Calculations on SiF4 adsorbed on Si-terminated hexagonal MoSi2(10-11) with detailed balance with unit sticking on rev-vdW-DF2 (remark: this method missed its lab check on binding energies) yield a log10 of the desorption rate constant in s⁻¹ at 200 °C of 13.0, a log10 of the desorption rate constant in s⁻¹ at 300 °C of 13.2 and a log10 of the desorption rate constant in s⁻¹ at 400 °C of 13.3.
Calculations on the reactant complex of the gas-phase abstraction Co(tmeda)Cl2 + SiH3 → Co(tmeda)Cl + SiH3Cl (triplet; tmeda: tetramethylethylenediamine) with PW6B95-D3(BJ)//ωB97X-D3(BJ) (remark: not checked against measurements; spin-contaminated) yield a relative enthalpy at 298 K (vs. separated reactants) of -95.0 kJ mol⁻¹.
Calculations on scandium substituting for silicon in alpha-quartz SiO2 [P3_221, No. 154] (total magnetic moment 2 μB for q = +1 and 1 μB for q = 0, metastable configuration at q = +1) with DFT-HSE06 (remark: the same atoms are lower as another defect) yield a configuration-coordinate difference ΔQ between the q = +1 and q = 0 equilibrium geometries of 1.88 amu^½ Å and a maximum atomic displacement between charge states +1 and 0 of 0.16 angstrom.
Calculations on polar orthorhombic (Pca21) HfO2 with Mg on 3.12% of the cation sites and compensating vacancies on 1.56% of the O sites ((001) film at +1% biaxial strain, one quasi-random Hf31MgO63 cell, uniform polarization reversal with oxygen crossing the cation planes, through Pbcm) with DFT-PBEsol (remark: the same calculation in r2SCAN+rVV10 missed its lab check; real films switch at far lower fields) yield a forward intrinsic coercive field (maximum-slope estimate from the switching path) of 17.4 MV/cm and a theoretical intrinsic coercivity from the steepest slope of the polarization-reversal path, backward of 17.4 MV/cm.
With ωB97X-D3(BJ), we obtain for the ligand redistribution Nb(CH3O)5(g) + AlH3(g) → NbH(CH3O)4(g) + AlH2(CH3O)(g) a reacting Nb-O bond length in reactant 1 of 1.90 angstrom, a Nb–O Mayer bond order in the first reactant (reacting bond) of 0.96, a net charge on the Nb atom in reactant 1 by Hirshfeld partitioning of 1.00 e, an internuclear distance of the reacting Al–H bond in the second reactant of 1.59 angstrom, a MBO(Al–H) for the reacting bond in the second reactant of 0.95 and a charge on the aluminum centre in the second reactant by Hirshfeld partitioning of 0.49 e.
Calculations on WF6 adsorbed on Ru(0001) surface covered by disordered RuO2 with 3.8 OH/nm² (Ru native-oxide model) (1.57 nm² supercell) with optB88-vdW//r2SCAN+rVV10 (remark: not checked against measurements; includes a rearrangement of the surface; its electronic state is in doubt; one patch of a glass that a learned potential made) yield an energy of molecular adsorption, with negative values meaning bound of -1.01 eV.
With scalar-relativistic r2SCAN, we obtain for the isolated neutral Be–N diatomic system (most stable electronic state found, plus sign indicates excess positive charge on the N side) a dipole moment at a separation of 0.6 Å of 1.68 D, a dipole moment at a separation of 0.7 Å of 1.18 D, a dipole moment at a separation of 0.8 Å of -3.40 D, a dipole moment at a separation of 0.9 Å of -3.96 D, a dipole moment at a separation of 1 Å of -4.19 D and a dipole moment at a separation of 1.1 Å of -4.46 D.
Calculations on interstitial silicon diffusion in trigonal W2C [P-31m, No. 162] with PBEsol on r2SCAN geometries (remark: not checked against measurements) yield an Em in the (001) plane of 1.31 eV, an Em (3D) of 2.34 eV and a highest saddle-point energy along the Si diffusion path relative to bulk Si of 5.18 eV.
Calculations on the reaction (O)2Sn(NMe2)2* + H2O → (O)2Sn(NMe2)(OH)* + HNMe2 (co-reactant's ligand exchange; following O-H* + Sn(NMe2)4 → O-Sn(NMe2)3* + HNMe2 and then O-H* + O-Sn(NMe2)3* → (O)2Sn(NMe2)2* + HNMe2; the grafted Sn is bonded to two O of the surface) on hydroxylated rutile SnO2(110), with 4.7 terminal OH and 4.7 bridging OH per nm² (1.29 nm² cell) with transition-state theory on r2SCAN+rVV10 (remark: this method missed its lab check on barriers; a lower path may exist; sensitive to the slab's thickness; the products lie above the transition state; the starting fragment isn't quite the equation's) yield a lg(k/s⁻¹), adsorbed state → TS, at 400 °C of 9.4.
Calculations on an O atom (neighbours Ga at 1.80 Å (which has 4 O), Ga at 1.81 Å (4 O), In at 2.60 Å (6 O)) in amorphous multicomponent oxide with In, Ga and Zn cations in a mole ratio of 2:1:1 (sample 2, generated by quenching, no defect introduced) with DFT-r2SCAN (remark: not checked against measurements; a learned potential made the glass) yield an initial-state O 1s core-level shift (CLS) from the mean O binding energy in the defect-free film of -0.10 eV.
Calculations on the aqueous cleavage of the Si-O bond of Si(OH)2-O in the ring Si(OH)2O(SiH2O) (a cluster model of strained SiO2) by water (associative route in pure H₂O, 3 explicit waters in addition to the reactants) with LC-ωPBE-D3(BJ)/SMD//B3LYP-D4 (remark: this method missed its lab check; in ωB97M-V/SMD it lies below a neighboring minimum, so is no barrier from that side) yield a ΔG(separated reactants → TS2) at 25 °C (H transfer) of 9.1 kJ mol⁻¹.
Calculations on wurtzite-structure GaN containing 4.17 at.% lithium and 8.33 at.% titanium relative to total cations (unstressed, disorder represented by a single Ga42Ti4Li2N48 quasirandom cell) with r2SCAN+rVV10 (remark: not checked against measurements) yield a low-frequency dielectric constant for E ⊥ c, clamped cell of 10.32 and a static dielectric constant parallel to c at constant strain, ε∥^S of 11.59.
Calculations on O adsorbed on fluorite-type PtAl2(110) (one atom per surface cell) (A = 148 Å² per surface cell) with DFT-r2SCAN yield a mean Al–O bond distance across the interface between added atoms and substrate of 1.72 angstrom.
Calculations on gas-phase dissociative attachment (e + CF2ICF2I → I + CF2ICF2⁻, anion made up of weakly associated fragments) (parent molecule: tetrafluoro-1,2-diiodoethane) with r2SCAN-D4//ωB97X-D3(BJ) (remark: not checked against measurements) yield a thermodynamic threshold (T = 0 K) of -0.83 eV.
Calculations on an isolated Cu atom adsorbed on Ta(110) covered by two pseudomorphic Nb overlayers with RPBE (remark: not checked against measurements; the added element's arrangement is assumed) yield an Ea for hopping along the fast-diffusion direction of 0.237 eV.
Calculations on an intermediate of the gas-phase silylation Ru(MeCp)2 + SiH4 → Ru(MeCp)(SiH3) + MeCpH (singlet, whose only reacting bonds are the old Ru-C and the new Ru-Si; MeCpH: 1-methylcyclopentadiene) with ωB97X-D3(BJ) yield a r(H–C) for the bond made in the reaction of 2.71 angstrom and a Mayer bond order of the H–C bond formed in the reaction of 0.03.